First-principles data

| formula | functional | remark | result |
|---|---|---|---|
| Pm-3m TbHg (100) on top of P6$_{3}$mc InN (10-10) | r2SCAN+rVV10 | this method failed a lab check: work of separation | work per unit area to separate the interface into two free surfaces 3.13 J/m^2 |
| Pmmn Cu3Al(100) on F-43m BP(110) | r2SCAN+rVV10 | this method failed a lab check: work of separation | work per unit area to separate the interface into two free surfaces 2.25 J/m^2 |
| Immm CsS (011) on top of Pnma YScO$_{3}$ (001) | r2SCAN+rVV10 | - | work per unit area to separate the interface into two free surfaces 0.558 J/m^2; shortest distance across the interface 2.62 angstrom; interface dipole Δ -2.36 eV |
| P63mc CdSe(0001)A on R-3m Bi2Te2Se(0001) | r2SCAN+rVV10 | - | work per unit area to separate the interface into two free surfaces 0.346 J/m^2; shortest distance across the interface 3.21 angstrom; interface dipole Δ 0.464 eV |
| Fm-3m Pt (100) on top of Pnma ZrPtGe (100) | r2SCAN+rVV10 | - | work per unit area to separate the interface into two free surfaces 5.51 J/m^2; shortest distance across the interface 2.50 angstrom; work function difference (Pt minus ZrPtGe) 2.15 eV |
| Fm-3m NaBr(100) on Pm-3m CsPbCl3(100) | r2SCAN+rVV10 | - | work per unit area to separate the interface into two free surfaces 0.340 J/m^2; shortest distance across the interface 2.98 angstrom; interface dipole Δ 0.205 eV |
| Fm-3m NaF (100) on top of Fm-3m KI (100) | r2SCAN+rVV10 | - | work per unit area to separate the interface into two free surfaces 0.206 J/m^2; shortest distance across the interface 2.93 angstrom; interface dipole Δ -0.240 eV |
| Fm-3m AgCl(100) on Pnma La2TiO5(100) | r2SCAN+rVV10 | - | work per unit area to separate the interface into two free surfaces 1.04 J/m^2; shortest distance across the interface 2.21 angstrom; interface dipole Δ 0.179 eV |
| Fm-3m Mg2Si(111) on P-3m1 MgBe2N2(0001) | r2SCAN+rVV10 | - | work per unit area to separate the interface into two free surfaces 0.544 J/m^2; shortest distance across the interface 2.40 angstrom; interface dipole Δ 0.539 eV |
| Mg$_{2}$SiO$_{4}$ (100) with a Pt (001) overlayer | r2SCAN+rVV10 | this method failed a lab check: a work of adhesion's change between two substrates | reversible work per unit area to separate the interface into two free surfaces 1.08 J/m^2; W$_{ad}$ (capped at 2γ_metal) 1.08 J/m^2; contact angle 125 ° |
| I4$_{1}$/a CaZnF$_{4}$ (001) on top of P2/c GdTaO$_{4}$ (001) | r2SCAN+rVV10 | - | work per unit area to separate the interface into two free surfaces 1.98 J/m^2; shortest distance across the interface 1.96 angstrom; interface dipole Δ -0.400 eV |
| Fm-3m Ir (111) on top of I4/mmm WSi$_{2}$ (001) | r2SCAN+rVV10 | - | work per unit area to separate the interface into two free surfaces 4.92 J/m^2; shortest distance across the interface 2.32 angstrom; work function difference (Ir minus WSi$_{2}$) 1.01 eV |
| Fm-3m LiCl (100) on top of I-42d AgAlS$_{2}$ (103) | r2SCAN+rVV10 | - | work per unit area to separate the interface into two free surfaces 0.376 J/m^2; shortest distance across the interface 2.19 angstrom; interface dipole Δ -1.60 eV |
| P42/mnm MgF2(110) on I4/mmm XeF2(101), fit 3 | r2SCAN+rVV10 | - | work per unit area to separate the interface into two free surfaces 0.400 J/m^2; shortest distance across the interface 2.06 angstrom; interface dipole Δ 0.974 eV |
| R-3m PtCoO$_{2}$ (0001) on top of Pm-3m LiTl (110), fit 3 | r2SCAN+rVV10 | - | work per unit area to separate the interface into two free surfaces 3.75 J/m^2; shortest distance across the interface 2.44 angstrom; work function difference (PtCoO$_{2}$ minus LiTl) 1.55 eV |
| I4$_{1}$/amd HfSiO$_{4}$ (101) on top of F-43m ZnSe (110) | r2SCAN+rVV10 | - | work per unit area to separate the interface into two free surfaces 0.581 J/m^2; shortest distance across the interface 1.98 angstrom; interface dipole Δ -1.22 eV |